MnFeSb (P4/nmm) by r2SCAN+rVV10 → largest atomic magnetic moment 4.11 μ_B, saturation magnetic polarisation J$_{s}$ 0.00 T, modulus of the electron spin polarization P(E$_{F}$) 0.0 %, energetic preference for ferromagnetism over the lowest-lying alternative ordering -50 meV per magnetic atom